DFT results

Task: estimate the r2SCAN+rVV10 result for SiH<sub>2</sub>I<sub>2</sub> on Si(100)-(2×1) bearing an OH–H pair on every dimer in the same-side (non-alternating) arrangement along the row (coverage 0.85 per nm², intact).
Answer: adsorbate charge state from Bader charge analysis (net charge, electron gain negative) 0.03 e and vacuum level shift upon adsorption 0.22 eV

Q: What does rev-vdW-DF2 give for NiCp adsorbed on Ni/Si-terminated NiSi(010) (axes b < a < c)?
A: The sum of net atomic Bader charges over the adsorbate is -0.87 e, the adsorbate-induced work function change, one adsorbate per 1.16 nm² is -0.76 eV and the highest harmonic vibrational frequency of the adsorbate is 3123 cm-1.

Task: estimate the rev-vdW-DF2 result for Ir(C<sub>2</sub>H<sub>4</sub>) on Ir(111) with 9.7 preadsorbed Zn atoms per nm² (1.03 nm² cell).
Answer: sum of net atomic Bader charges over the adsorbate -0.35 e, ΔWF on adsorption -0.12 eV and highest harmonic vibrational frequency of the adsorbate 3112 cm-1

Task: estimate the r2SCAN+rVV10 result for ZnEt2 adsorbed on a free monolayer of WSe2 (coverage 0.66 per nm², intact).
Answer: adsorbate charge state from Bader charge analysis (net charge, electron gain negative) -0.02 e and vacuum level shift upon adsorption -0.03 eV

Q: What does r2SCAN+rVV10 give for Zr(NMe2)4 adsorbed on α-cristobalite SiO2(101) with 4.9 single silanols per nm² (coverage 0.61 per nm², intact) (remark: at best metastable, as a reacted form is lower in r2SCAN+rVV10)?
A: The adsorbate charge state from Bader charge analysis (net charge, electron gain negative) is 0.18 e and the vacuum level shift upon adsorption is -0.91 eV.

Q: What does r2SCAN+rVV10 give for SiH2Me2 adsorbed on bare Cu(111) (coverage 1.14 per nm², intact)?
A: The adsorbate charge state from Bader charge analysis (net charge, electron gain negative) is -0.02 e and the adsorbate-induced work-function shift, Δφ is -0.83 eV.

Q: What does r2SCAN+rVV10 give for HBr adsorbed on a free monolayer of WS2 (coverage 0.72 per nm², intact)?
A: The adsorbate charge state from Bader charge analysis (net charge, electron gain negative) is -0.02 e and the vacuum level shift upon adsorption is 0.22 eV.

Q: What does r2SCAN+rVV10 give for SiMe3(NMe2) adsorbed on fluorinated monoclinic ZrO2(-111), with 18.0 F per nm² (coverage 0.75 per nm², intact) (remark: the surface is metastable, as it has a lower form; a bond of the surface opens)?
A: The adsorbate charge state from Bader charge analysis (net charge, electron gain negative) is 0.20 e and the vacuum level shift upon adsorption is -1.35 eV.

Task: estimate the rev-vdW-DF2 result for Zr(N(CH3)2)Cp adsorbed on Si-terminated ZrSi2(021) (axes c < a < b).
Answer: sum of net atomic Bader charges over the adsorbate 0.49 e, adsorbate-induced work function change, one adsorbate per 0.92 nm² -1.08 eV and highest harmonic vibrational frequency of the adsorbate 3157 cm-1

Q: What does r2SCAN+rVV10 give for PMe3 adsorbed on hydroxylated α-Al2O3(0001), with 15.3 bridging OH per nm² (coverage 0.73 per nm², intact)?
A: The adsorbate charge state from Bader charge analysis (net charge, electron gain negative) is 0.05 e and the vacuum level shift upon adsorption is 0.04 eV.

Q: What does rev-vdW-DF2 give for Ru(cyclo[CCHCHCHCHCH])(chd) adsorbed on Ru(0001) precovered with 1.3 C6H6 per nm² (1.59 nm² cell, chd: 1,3-cyclohexadiene)?
A: The sum of net atomic Bader charges over the adsorbate is -0.59 e, the ΔWF on adsorption is -0.37 eV and the highest harmonic vibrational frequency of the adsorbate is 3078 cm-1.

Task: estimate the rev-vdW-DF2 result for the CH<sub>3</sub>C(CH<sub>2</sub>)CH<sub>2</sub> adsorbate on an ε-TaN(10-11) slab with N termination.
Answer: sum of net atomic Bader charges over the adsorbate -1.06 e, adsorbate-induced work function change, one adsorbate per 1.12 nm² -0.28 eV and highest harmonic vibrational frequency of the adsorbate 3031 cm-1

Q: What does r2SCAN+rVV10 give for imidazole adsorbed on β-Si3N4(0001) with 6.0 NH2 and 6.0 NH per nm² (coverage 0.67 per nm², intact)?
A: The adsorbate charge state from Bader charge analysis (net charge, electron gain negative) is -0.05 e and the vacuum level shift upon adsorption is 0.66 eV.

Task: estimate the r2SCAN+rVV10 result for MoCl5 adsorbed on a free sheet of graphene (coverage 0.77 per nm², intact).
Answer: adsorbate charge state from Bader charge analysis (net charge, electron gain negative) -0.37 e, adsorbate-induced work-function shift, Δφ 1.38 eV and magnitude of the net Hirshfeld spin moment on the adsorbate 1.38 μ_B

Task: estimate the r2SCAN+rVV10 result for NH<sub>3</sub> adsorption on clean Ia-3 In<sub>2</sub>O<sub>3</sub>(111) (coverage 0.56 per nm², intact).
Answer: adsorbate charge state from Bader charge analysis (net charge, electron gain negative) 0.11 e and vacuum level shift upon adsorption -0.50 eV

Q: What does rev-vdW-DF2 give for atomic H coadsorbed with 6.8 preadsorbed N atoms per nm² on Mo(110) (1.75 nm² cell)?
A: The sum of net atomic Bader charges over the adsorbate is -0.41 e, the ΔWF on adsorption is 0.00 eV and the highest harmonic vibrational frequency of the adsorbate is 1234 cm-1.

Q: What does r2SCAN+rVV10 give for MgCp2 adsorbed on bare Si0.5Ge0.5(100), with buckled dimers (p(2×2)) (coverage 0.82 per nm², intact) (remark: partly dissociated, with a bond stretched by over 18%; one random arrangement of the alloy)?
A: The adsorbate charge state from Bader charge analysis (net charge, electron gain negative) is 0.16 e and the vacuum level shift upon adsorption is -1.23 eV.

Q: What does rev-vdW-DF2 give for Rh(acac)2 on Rh(111) with 23.5 preadsorbed B atoms per nm² (1.57 nm² cell, acac: acetylacetonate) (remark: the surface itself rearranges; the layer rearranges into a higher form than its reference, and a lower one may exist; the layer has a lower arrangement that the search missed; the search may have missed a lower arrangement of the layer)?
A: The sum of net atomic Bader charges over the adsorbate is -3.56 e, the ΔWF on adsorption is -0.96 eV and the highest harmonic vibrational frequency of the adsorbate is 3059 cm-1.

Q: What does rev-vdW-DF2 give for Co(cyclo[CCHCHCHCH])(CO)2 adsorbed on Co/Si-terminated CoSi(100) (remark: some starts fell apart, so it may be short-lived)?
A: The sum of net atomic Bader charges over the adsorbate is -0.58 e, the adsorbate-induced work function change, one adsorbate per 1.56 nm² is -0.33 eV and the highest harmonic vibrational frequency of the adsorbate is 3150 cm-1.

Task: estimate the rev-vdW-DF2 result for SiH<sub>3</sub>Cl adsorbed on (112)-oriented, Si-terminated tetragonal MoSi<sub>2</sub> after prior adsorption of 19.4 Mo atoms/nm² (1.24 nm² cell) (remark: an adsorbed state may be short-lived; it may split as it lands).
Answer: sum of net atomic Bader charges over the adsorbate -0.04 e, ΔWF on adsorption -0.44 eV and highest harmonic vibrational frequency of the adsorbate 2215 cm-1

Task: estimate the r2SCAN+rVV10 result for SiH(NMe2)3 adsorbed on fluorinated monoclinic HfO2(-111), with 18.3 F per nm² (coverage 0.76 per nm², intact) (remark: the surface is metastable, as it has a lower form; a bond of the surface opens).
Answer: adsorbate charge state from Bader charge analysis (net charge, electron gain negative) 0.31 e and vacuum level shift upon adsorption -2.84 eV

Task: estimate the rev-vdW-DF2 result for CH<sub>4</sub> on the CH<sub>3</sub>-modified RuAl(100) slab (aluminum termination, initial CH<sub>3</sub> surface density 5.6 per nm²) (1.07 nm² cell).
Answer: sum of net atomic Bader charges over the adsorbate -0.01 e, ΔWF on adsorption -0.09 eV and highest harmonic vibrational frequency of the adsorbate 3062 cm-1

Task: estimate the r2SCAN+rVV10 result for HCl on the pristine TiO<sub>2</sub>-terminated (001) surface of tetragonal SrTiO<sub>3</sub> (coverage 0.83 per nm², intact) (remark: the real surface's reconstruction is left out; at best metastable, as a reacted form is lower in r2SCAN+rVV10).
Answer: adsorbate charge state from Bader charge analysis (net charge, electron gain negative) -0.01 e and vacuum level shift upon adsorption -0.31 eV

Task: estimate the r2SCAN+rVV10 result for W(CO)6 adsorbed on hydroxylated hexagonal La2O3(0001), with 10.0 OH per nm² (coverage 0.83 per nm², intact) (remark: one of several forms of this termination; the surface is metastable, as it has a lower form; a bond of the surface opens).
Answer: adsorbate charge state from Bader charge analysis (net charge, electron gain negative) -0.37 e and vacuum level shift upon adsorption 1.80 eV

Q: What does rev-vdW-DF2 give for AlH(CH<sub>3</sub>) adsorbed on θ-CuAl<sub>2</sub>(001) with Al termination?
A: The sum of net atomic Bader charges over the adsorbate is 0.12 e, the adsorbate-induced work function change, one adsorbate per 1.46 nm² is 0.11 eV and the highest harmonic vibrational frequency of the adsorbate is 3017 cm-1.

Task: estimate the rev-vdW-DF2 result for SiClOC(CH3)(CHC(CH3)(O)) adsorbed on Sc/Si-terminated ScSi(010) (axes c < a < b) (remark: the program warned about an electronic state).
Answer: sum of net atomic Bader charges over the adsorbate -1.89 e, adsorbate-induced work function change, one adsorbate per 1.16 nm² 0.55 eV and highest harmonic vibrational frequency of the adsorbate 3071 cm-1

Q: What does r2SCAN+rVV10 give for atomic Cl adsorbed on fluorinated wurtzite ZnO(0001), with 5.6 bridging F per nm² (coverage 0.92 per nm²) (remark: a self-trapped state could be lower; the gap nearly closes, so it's sensitive to the cell and method; the slab has an unscreened polarization field; a bond of the surface opens)?
A: The adsorbate charge state from Bader charge analysis (net charge, electron gain negative) is -0.62 e, the vacuum level shift upon adsorption is 0.52 eV and the magnitude of the net Hirshfeld spin moment on the adsorbate is 0.00 μ_B.

Task: estimate the rev-vdW-DF2 result for SiI<sub>2</sub>CH<sub>3</sub>* on Si-terminated t-WSi<sub>2</sub>(112).
Answer: sum of net atomic Bader charges over the adsorbate -0.13 e, adsorbate-induced work function change, one adsorbate per 1.24 nm² 0.02 eV and highest harmonic vibrational frequency of the adsorbate 3036 cm-1

Q: What does r2SCAN+rVV10 give for EtCOOH adsorbed on a free monolayer of MoS2 (coverage 0.72 per nm², intact)?
A: The adsorbate charge state from Bader charge analysis (net charge, electron gain negative) is -0.01 e and the vacuum level shift upon adsorption is -0.10 eV.

Q: What does rev-vdW-DF2 give for Mo((CH3)3CN)2(HN(CH3)2)N adsorbed on Mo/N-terminated β-Mo2N(001) (remark: the program warned about an electronic state)?
A: The sum of net atomic Bader charges over the adsorbate is -1.32 e, the adsorbate-induced work function change, one adsorbate per 1.62 nm² is -1.23 eV and the highest harmonic vibrational frequency of the adsorbate is 3358 cm-1.

Task: estimate the rev-vdW-DF2 result for Co(CH3NC(CH2)NCH3) adsorbed on Si-terminated CoSi2(111).
Answer: sum of net atomic Bader charges over the adsorbate -1.39 e, adsorbate-induced work function change, one adsorbate per 1.12 nm² -0.94 eV and highest harmonic vibrational frequency of the adsorbate 3168 cm-1

Task: estimate the rev-vdW-DF2 result for CHCHCHCCH on Si-terminated MnP-type RhSi(011), axes b < a < c.
Answer: sum of net atomic Bader charges over the adsorbate -2.14 e, adsorbate-induced work function change, one adsorbate per 1.58 nm² -0.20 eV and highest harmonic vibrational frequency of the adsorbate 3021 cm-1